Simulation summary

Compound	Symmetry	Case	experiment	Method	Remark	Result
MgZn2O3	I-4m2	-2.4% biaxial strain in the (001) plane	-	rigid-ion Morse (force field)	-	lowest zone-center optical phonon frequency (negative if imaginary) 128.6 cm⁻¹
niobium pentoxide	I4/mmm	-	Nb2O5 (phase not stated): formation enthalpy = -455.2 kcal/mol (298 K, combustion calorimetry)	DFT (PBEsol)	-	formation energy -2.56 eV atom⁻¹
Pb2ZrNbO6	P4/mmm	+3% uniaxial strain along [110]	-	DFT (PBEsol)	-	calculated bandgap 0.00 eV
wurtzite AlN	P63mc	-	band gap = 6.2 eV (adamantine, 300 K)	DFT (PBE)	-	calculated minimum direct energy gap 4.185 eV
HfGeSi2O8	Pm	-1.5% biaxial strain in the (010) plane	-	DFT (PBE)	-	directionally averaged hole effective mass (harmonic mean) 1.569 m_0
Pt3Pb2TeS	R3m	-0.5% uniaxial strain along [0001]	-	DFT (PBE)	-	V/N 23.8 Å^3/atom
CdHgTe2	P-6m2	started as Amm2	-	DFT (PBE)	-	formation energy -0.16 eV atom⁻¹
rutile-type iron(II) fluoride	-	-1% biaxial strain in the (001) plane	FeF2 (amorphous): saturation moment per atom = 1.3 μB (film, approximate; saturated at high field, below 21 K, magnetization)	DFT (PBE)	doubtful: it relaxed to a cell whose proportions differ from the given one's by over 8%	net magnetization 0.00 μB per atom
W2MoN3	R3	-1.6% biaxial strain in the (0001) plane	-	PET-MAD-S 1.6 (machine-learned potential)	-	energy difference ΔE with respect to the unstrained lattice 3.203 meV atom⁻¹; average in-plane stress (tensile positive) -2.710 GPa
Ta4CN2	I4/mmm	-	-	vdW-DF-cx	-	N(E) within ~0.2 eV of EF 0.413 states/eV per atom
In2Al2SbPAs2	P1	P1 order with 56% unlike pairs	-	PET-OMAD-S+D3(BJ) (machine-learned potential)	-	ΔE vs. Pm order 3.615 meV atom⁻¹
RhCuAl2	Fm-3m	+3.38% shear strain between [001] and [110]	-	revPBE	-	calculated bandgap 0.00 eV
InAlN2	P3m1	-	Al0.5In0.5N (alloy, wurtzite, P63mc): optical gap = 2.56 eV (film, sputtered on sapphire, degenerate n-type 10^20-10^21 cm-3, Burstein-Moss shifted)	HSEsol	-	calculated minimum direct energy gap 2.054 eV
GeSi3	P-3m1	-	-	PET-OMAD-S (machine-learned potential)	-	V/N 20.6 Å^3/atom
Cd2ZrSnO6	P4/mmm	-	-	MACE-MPA-0 (machine-learned potential)	-	formation energy -1.76 eV atom⁻¹
W2Se3Te	P3m1	+3% biaxial strain in the (0001) plane	-	rev-vdW-DF2	-	V/N 22.8 Å^3/atom
AlB3As4	P-43m	-4.5% biaxial strain in the (001) plane	-	DFT (PBEsol)	doubtful: the gap is so narrow that the bands may be inverted	directionally averaged hole effective mass (harmonic mean) 0.225 m_0
Ga5P2As3	Imm2	-	-	r2SCAN meta-GGA	-	formation energy -0.48 eV atom⁻¹
PZT 50/50	Pmm2	-	-	DFT (PBE)	doubtful	directionally averaged hole effective mass (harmonic mean) 0.582 m_0
GaYBi2	P3m1	-	-	RPBE	doubtful	N(E) within ~0.2 eV of EF 0.068 states/eV per atom
Hf3TiO8	P-4m2	at 12 GPa	-	DFT (PBE)	doubtful	directionally averaged hole effective mass (harmonic mean) 1.148 m_0
Eu2SnTiO6	P4/mmm	-	-	DFT (PBEsol)	-	formation energy -2.76 eV atom⁻¹
Fe9CoPtPd	Pm	-	-	PET-OMat-S (machine-learned potential)	-	lowest zone-center optical phonon frequency (negative if imaginary) 70.79 cm⁻¹
B2NP	Cm	+0.75% biaxial strain in the (001) plane	-	GFN1-xTB (tight binding)	-	directionally averaged hole effective mass (harmonic mean) 0.469 m_0; energy difference ΔE with respect to the unstrained lattice 1.551 meV atom⁻¹; average in-plane stress (tensile positive) 3.680 GPa
CoTi	Pm-3m	-	a = 2.994 Å (cubic)	DFT (PBEsol)	-	crystallographic density Dx 7.026 g/cm3; mean NN distance 2.540 Å; unit-cell parameter a 2.933 Å; average of the 8 shortest interatomic distances from the Ti site 2.540 Å
cubic Y2O3	Ia-3	-	-	DFT (PBEsol)	-	electron effective mass m* 0.52 m_0
Ba2HfO4	I4/mmm	-	-	DFT (PBEsol)	-	mean electronic dielectric constant ε∞ 4.456
TaVC2	P4/mmm	-	-	DFT (PBE)	-	N(E) within ~0.2 eV of EF 0.510 states/eV per atom; mean Fermi velocity ⟨vF⟩ 5.165 10⁵ m/s
C14 NbMn2	-	spins ferromagnetic	-	DFT (PBE)	-	net magnetization 0.18 μB per atom
Ti2Pd	I4/mmm	on the lattice of Hf2Pd	-	DFT (PBE)	-	product of resistivity and electron mean free path in the ab plane 12.35 10⁻¹⁶ Ω m²; c-axis resistivity–mean free path product 13.26 10⁻¹⁶ Ω m²
B3N2As	P-6m2	-	-	r2SCAN+rVV10	-	crystallographic density Dx 3.048 g/cm3; mean NN distance 1.667 Å; unit-cell parameter a 2.887 Å; lattice parameter c 20.44 Å; average of the 3 shortest interatomic distances from the As site 1.667 Å
NbRu	R-3m	-	-	r2SCAN meta-GGA	-	N(E) within ~0.2 eV of EF 1.226 states/eV per atom; mean Fermi velocity ⟨vF⟩ 4.226 10⁵ m/s